Compound; Method; Minimum adatom–W distance at the TS of the lowest-barrier hop [Å]; Adatom height at the transition state of the easiest hop, relative to the clean surface's outermost atom [Å]; Bader charge in the transition state (TS) of the easiest hop [e]; Adatom local spin magnetic moment, magnitude, by Hirshfeld analysis at the saddle of the minimum-barrier hop [μB]
a single Al adatom on W(110) under 1.5% of biaxial tension; r²SCAN+rVV10; 2.55; 2.06; 0.74; 0.00